compound, space group, case, functional, remark, result
amorphous GeSe2, -, "reaction Ge-Se + HF → Ge-F + H-Se of one molecule with one Ge-Se bond, at one 2.41 Å bond picked as typical, with the attacked Ge bonded to 4 Se, and the leaving Se to 2 Ge at an angle of 103° to the bond", PBE0-D3(BJ) on r2SCAN+rVV10 geometries, "barely checked against measurements; a learned potential made the glass; probably about 0.2 eV too low, to judge by coupled cluster on molecules; includes a lasting rearrangement of the glass; a higher saddle may lie on the way", E_TS (vs. free gas + empty glass) 1.22 eV
Ir atom dissolved interstitially in amorphous CaMgSi2O6, -, "charge q = +2, E_F − E_VBM = E_g/2, mean of the per-cell minimum-energy sites", HSE06 on r2SCAN geometries, not checked against measurements; a learned potential made the glass, solution energy referenced to the isolated Ir atom -2.85 eV
"bare Si(100), with buckled dimers (p(2×2))", -, "surface Si atom (bonded to 3 Si, and to C of the adsorbate; 0.3 Å below the adsorbate-free surface's top heavy atom; one of 2 alike) beside intact adsorbed phenol, coverage 0.85 per nm²", PBEsol ΔSCF on r2SCAN+rVV10 geometries, -, "Si 2p3/2 binding energy (referenced to the vacuum level of the adsorbate-free surface, calibrated to one measured line) 104.36 eV; binding energy offset of the silicon 2p3/2 photoemission peak from the substrate's own peak 0.02 eV"
amorphous In-Zn-O with In:Zn = 1:5, -, "H atom (of a hydroxyl; nearest O at 1.011 and 1.63 Å; its O has Zn at 1.95 Å (which has 4 O), Zn at 2.07 Å (4 O), Zn at 2.17 Å (4 O)) at interstitial H (charge +1; as a hydroxyl; nearest metals Zn at 2.3 Å, Zn at 2.4 Å, Zn at 2.8 Å, Zn at 2.8 Å and Zn at 2.8 Å)", r²SCAN, "such values missed their lab check, which had only other elements; a learned potential made the glass", nuclear quadrupole coupling constant C_Q of ²H 0.169 MHz; quadrupolar asymmetry parameter η_Q 0.10
amorphous In-Zn-O with In:Zn = 1:2, -, "In atom (bonded to 5 O; 3.94 Å from the defect) at an O vacancy holding one H (charge -1; as H on metal; the missing O was bonded to 3 Zn; nearest metals Zn at 1.7 Å, Zn at 1.7 Å, Zn at 2.8 Å, Zn at 3.1 Å and In at 3.1 Å)", LAK on r2SCAN geometries, "such values missed their lab check, which had only other elements; a learned potential made the glass; it may ionize in a larger cell; metals trap two of the electrons, and in HSE06 such forms are almost never as stable as charge +1; includes a lasting rearrangement of the glass", ¹¹⁵In NMR quadrupolar coupling parameter C_Q 319 MHz
"one P atom on an unsupported monolayer of h-BN perforated by a six-atom, one-ring pore with 6 singly H-capped rim atoms", -, -, r2SCAN+rVV10, not checked against measurements, "further energy gain over its best ordinary site (at a site where it displaces an atom of the sheet, at coarser settings) 1.28 eV"
bare hexagonal La2O3(0001) surface, -, "surface O atom (bonded to 4 La; 0.7 Å below the adsorbate-free surface's top heavy atom) beside intact adsorbed hexafluoroacetylacetone (enol), coverage = 0.83/nm2", r2SCAN on r2SCAN+rVV10 geometries, "a little less sure, as it converged slowly", atoms-in-molecules (AIM) charge on O with the core vacancy present and its charge counted -0.84 e
"*H2O → *OH + *H on C6H6*-precovered Mo(321), 1.2 C6H6* nm⁻²", -, 1.67 nm² of surface per periodic cell, rev-vdW-DF2, this method missed its lab check on clean surfaces' barriers, activation energy (E_a) relative to the adsorbed reactant state 0.45 eV; reverse activation barrier from the separately adsorbed products 2.09 eV
alpha-gallium nitride, -, "F_N-In_Ga associate, charge +1, spin 1/2, about Cs symmetry, nucleus: Ga with 4 N at 1.93 to 1.99 Å, 5.23 Å from the atom with the most spin", HSE, this charge is never the stable one; the isotropic part lacks core polarization, ⁶⁹Ga principal hyperfine coupling constant (smallest in magnitude) 22.4 MHz; ⁶⁹Ga A-tensor eigenvalue of intermediate magnitude 22.5 MHz; ⁶⁹Ga principal hyperfine coupling constant (largest in magnitude) 27.1 MHz
amorphous Al2O3 between Mo(110) electrodes, -, Al atom (bonded to 4 O at 1.70 to 1.82 Å; 5.2 Å into the amorphous Al2O3 from the electrode's outer plane) in a stack, LAK ΔSCF on r2SCAN geometries, "atoms' shifts narrowly missed their lab check; one small model of the interface; the stack has a lower, rebuilt form; the shift's zero is unsure by a few tenths of an eV; the frozen core made Al's shifts 12% off in test molecules", Al 2p XPS chemical shift referenced to the average binding energy of amorphous Al2O3 sites 3 to 5.5 Å from the metal -0.27 eV
fluorinated monoclinic HfO2(001) surface with 7.6 bridging F atoms per nm², -, "C atom (in C5HF6O2; bonded to O and 2 C; one of 2 alike) of reacted hexafluoroacetylacetone (enol) (split into C5HF6O2 (on Hf) and H (on O)), coverage = 0.95/nm2", PBEsol ΔSCF on r2SCAN+rVV10 geometries, "its lab check passed, but had no case like this; one of several forms of this termination; the surface is metastable, as it has a lower form; other products may be lower; less sure, as electrons probably drifted into a level that the hole pulls down", "C 1s binding energy (referenced to the vacuum level of the adsorbate-free surface, calibrated to one measured line) 293.17 eV"
reaction Ru(cod)(CO)3* → Ru(cyclo[CCH2CH2CHCHCH2CH2CH])(CO)3* + H* on Ru(0001) precovered with 7.5 NH per nm², -, "1.59 nm² cell, cod: 1,5-cyclooctadiene", RPBE//rev-vdW-DF2, "the layer has a lower arrangement that the search missed; the barrier may be too high, as the path starts above the reactants' lowest state; the saddle has no imaginary mode on a rigid slab", "TS energy vs. gas-phase reactant 1.46 eV; ΔE_a,app (covered − clean), with gas-phase reference states 2.12 eV"
"fluorinated α-Al2O3(0001), with 15.3 bridging F per nm², then modified (O replaced by 2 F: 0.7 per nm²)", -, "recoil ejection of AlF from the surface, outward-normal kick to the whole AlF group incl. shared ligands, 2 Al-O, 3 Al-F and 1 F-Al bonds to the surface, Al 3.50 Å below the highest atom, 1.37 nm² cell, 0 K", r²SCAN, -, mean Bader charge on the bonded Al neighbors before the kick 2.52 e; mean Bader charge on the bonded F neighbors before the kick -0.88 e; mean Bader charge on the bonded O neighbors before the kick -1.66 e
the aqueous cleavage of the Ge-Si bond of GeH(SiH3)(OH)-SiH3 (a cluster model of SiGe) by water (helped by NH3), -, "3 further explicit waters, etchant at 1 mol/L, associative path", ωB97M-V/C-PCM//B3LYP-D4, this method missed its lab check, "relative Gibbs energy of the pre-reactive complex (25 °C, separated reactants as zero) 22.8 kJ mol⁻¹; ΔG for forming the first intermediate, an adduct, from the separate reactants at 25 °C 56.6 kJ mol⁻¹; ΔG‡(TS2) with respect to the separated reactants for Ge–Si bond scission at 25 °C 122.2 kJ mol⁻¹; G_rel of intermediate 2 after bond scission and attachment of a new group to the center (25 °C, reference: separated reactants) 113.4 kJ mol⁻¹; Gibbs energy ΔG of transition state 3 (hydrogen transfer step) with respect to infinitely separated reactants at 25 °C 127.6 kJ mol⁻¹; ΔG of the product complex vs. separated reactants (25 °C) -0.4 kJ mol⁻¹"
(2×2)-O_fcc/Ir(111) at θ_O = 0.25, -, "Ti atom (in Br3Ti; bonded to 3 Br, and to 2 O of the surface) of reacted TiBr4 (split into Br3Ti (on Ir and O) and Br (on Ir)), coverage = 0.98/nm2", r2SCAN+rVV10, other products may be lower, min. Ti-Br bond distance 2.38 Å; maximum Ti–Br bond length 2.77 Å; shortest Ti(adsorbate)–O(surface) bond length 1.76 Å; length of the longest bond from titanium to surface oxygen 2.00 Å; height h above the top non-H atom of the adsorbate-free slab 1.3 Å
F-covered AlN(0001) (3 F per 4 topmost Al), -, "C atom (bonded to 3 H and O) of intact adsorbed MeOH, coverage = 1.00/nm2", HSE06 ΔSCF on r2SCAN+rVV10 geometries, "its lab check passed, but had no case like this; the slab has an unscreened polarization field; the slab's own field lowers the top's lines by roughly 0.55 eV against the substrate's; a bond of the surface opens", "C 1s binding energy (referenced to the vacuum level of the adsorbate-free surface, calibrated to one measured line) 292.78 eV"
"germanium (001) (clean, 2x1 reconstruction)", -, "band of the bend of GeH bonded to three Ge (2 modes per cell) at the reacting site after the step GeH4(g) → GeH3* + H* (at the two atoms of one dimer (bare Ge and bare Ge)), cell covering 2.6 square nanometres", r2SCAN+rVV10, the product may have lower forms, ν̃_harm of the band's lowest-wavenumber component 552 cm⁻¹; ν̃_harm of the band's highest-wavenumber component 562 cm⁻¹
bilayer of HfSSe (S-Hf-Se from the bottom) on HfSSe (Se-Hf-S from the bottom) in AcB CbA stacking, -, "anion positions in capital letters, lowest atomic plane first", HSE06 on r2SCAN+rVV10 geometries, not checked against measurements, calculated bandgap 1.36 eV
Ga dangling bond (backed by two As and one O) with added F near the interface of Al2O3 on Ga-terminated GaAs(001), -, "in the GaAs layer, 0.5 Å from its lower cation-terminated (001) boundary with Al2O3 (interface 2)", HISS, one site in one model; shallow levels aren't counted; a lower structure may be missing, equilibrium defect charge state across the full band gap of GaAs 0.00 e
alpha-quartz silica, "P3221, #154", "C_O-K_i associate, net spin moment: 2 μB for charge +1, 1 μB for charge 0, metastable defect configuration for charge +1", DD-r2SCAN, such values missed their lab check, "lattice relaxation energy in charge state +1, starting from the relaxed structure of charge state 0 2.65 eV; lattice relaxation energy in charge state 0, starting from the relaxed structure of charge state +1 1.37 eV"
"fluorinated bixbyite In2O3(111), with 3.4 bridging F per nm²", -, "recoil ejection of F from the surface, kick 25° from the outward normal at a random open azimuth to the F atom, which has 2 F-In bonds to the surface and is outermost, 1.78 nm² cell at 0 K", r2SCAN molecular dynamics, not checked against measurements, estimated outward translational energy of the desorbed F atom after a recoil of 6.572 eV 0.15 eV; estimated outward translational energy of the desorbed F atom after a recoil of 7.057 eV 0.53 eV; estimated outward translational energy of the desorbed F atom after a recoil of 8.354 eV 1.59 eV
Ag, Fm-3m, Na on Ag's site, PBEsol on r2SCAN geometries, not checked against measurements, solution energy of Na relative to bulk Na 0.16 eV
gaseous BCl2Br, -, name: bromodichloroborane, binary-encounter-Bethe (BEB) theory on G0W0 levels//ωB97X-D3(BJ), not checked against measurements, total electron impact ionisation cross-section at 100 eV 11.7 Å²; total electron impact ionisation cross-section at 200 eV 8.94 Å²; total electron impact ionisation cross-section at 500 eV 5.07 Å²; total electron impact ionisation cross-section at 1000 eV 3.03 Å²
Ni2Si, Pnma, "(001) surface, Co2Si-type structure, axes b < a < c, 21.0 Å slab, relaxed in the 1×1 cell, cut between atomic planes 0.63 Å apart, with Ni outermost on both sides, for the Si atom 2.08 Å below the outermost atom", r²SCAN, -, outward displacement from the ideal bulk position 0.01 Å; in-plane displacement from the bulk position 0.00 Å; QTAIM atomic charge 0.68 e; closest Si-Ni contact 2.223 Å
4H-silicon carbide, "P63mc, #186", "P_Si-V_Si associate, h and k Si sites, moment 3 μB for q = 0 and 2 μB for q = -1, metastable structure for q = -1", DD-r2SCAN, the spin is unsure; such values missed their lab check, "lattice relaxation energy in charge state 0, starting from the relaxed structure of charge state -1 0.34 eV; Huang–Rhys factor in charge state 0, starting from the geometry of charge state -1 5.0; 1D effective phonon energy ħΩ, charge 0, 0/-1 CCD 59 meV; lattice relaxation energy in charge state -1, starting from the relaxed structure of charge state 0 0.29 eV; Huang–Rhys factor in charge state -1, starting from the geometry of charge state 0 4.2; 1D effective phonon energy ħΩ, charge -1, 0/-1 CCD 57 meV"
Sb-site-doped GaSb (F-43m) with 5.5×10²⁰ S atoms per cm³ (3.12% of that sublattice), -, "ordered doping with neutral centers, lattice parameters constrained to undoped r2SCAN+rVV10 values, excluding spin-orbit coupling", TASK on r2SCAN geometries, not checked against measurements, "energy of the L-point electron valley measured from the conduction-band edge, without doping 0.225 eV; Δ-valley energy at 0.81 Γ–X relative to the CBM (undoped) 0.684 eV"
(100) LiF, -, "ligand transfer F* + B(NMe2)3 → NMe2* + BF(NMe2)2, which hands NMe2 to a top Li atom (originally bonded to 5 F), simulation cell with a 1.18 nm² cross-section parallel to the surface", HSE06-D3(BJ)//r2SCAN+rVV10, r2SCAN+rVV10 missed its lab check on barriers; a lower path may exist; a surface atom is also pulled from its site; the saddle may be that of another motion, "ΔE‡ relative to the adsorbed state 2.98 eV; transition state energy with respect to the separated reactants 2.15 eV; E_a,rev (from the adsorbed products) 0.15 eV"
amorphous In-Ga-Zn oxide (In:Ga:Zn = 2:3:1), -, "In atom (bonded to 4 O; to 5 O without the defect; 2.39 Å from the defect) at an O vacancy with one H 2.9 Å away (charge -1; as H on metal; the missing O was bonded to 2 In and 2 Ga; the metals nearest to the vacant site are Zn at 0.9 Å, In at 2.2 Å, In at 2.4 Å, Ga at 2.6 Å and Zn at 3.4 Å)", r²SCAN, "such values missed their lab check, which had only other elements; a learned potential made the glass; metals trap two of the electrons, and in HSE06 such forms are almost never as stable as charge +1", ¹¹⁵In NMR quadrupolar coupling parameter C_Q -125 MHz; quadrupolar asymmetry parameter η_Q 0.86
reaction [Ni(C5H7O2)(H2O)4]⁺ + C5H7O2⁻ ⇌ [Ni(C5H7O2)2(H2O)2] + 2 H2O in aqueous solution, -, "ligand, in any protonation state: acetylacetonate", PBE0-D3(BJ)/SMD//B3LYP-D4 with 12 explicit outer waters, the same calculation in ωB97M-V/SMD missed its lab check; the method's mean absolute error on like measurements is 3.3 log units, log stability constant (log₁₀ K) at 25 °C 7.9
Rh, Fm-3m, "solute Sn on the (111) surface, unreconstructed, with the B step (close-packed, with a triangular microfacet), on the vicinal (332) surface with terraces 12.3 Å wide, one Sn per 8.0 Å of step, with Sn in place of a top-layer Rh atom in the terrace's middle", GGA-PBEsol, converged only to about 0.04 eV, work-function shift Δφ with respect to the clean surface 0.00 eV
cubic scandium oxide, -, "V_O-H_i associate, charge -1, C1 symmetry, local vibrational mode: the 3rd highest of 3", HSE06 at r2SCAN's lattice, -, "harmonic vibrational frequency (80-site supercell, single k-point) 748 cm⁻¹"
palladium (Pd), "Fm-3m, #225", "point defect I_i, alternative low-energy site, I coordinated by 7 Pd, 1.79 Å from the nearest ideal Pd position", r²SCAN, "run without spin, though r2SCAN would give the crystal moments", smallest ħω of the three localized I modes in a rigid host lattice 24 meV; second-lowest of the three local vibrational mode energies of I (host atoms fixed) 26 meV; highest vibrational mode energy ħω of I (host atoms fixed) 26 meV